First-principles data

compound  space group  case  method  quadrupole coupling eQVzz/h of ⁷⁵As [MHz]  net spin on the atom (in its Voronoi cell) [electrons]
zinc-blende GaAs  F-43m  As on Ga's site next to B on Ga's site, charge +1, spin 1/2, about Cs symmetry, nucleus: As with 1 B at 2.13 Å, 2 Ga at 2.51 Å and 1 As at 2.65 Å, with the most spin  r2SCAN on HSE06 geometries  95.2  0.264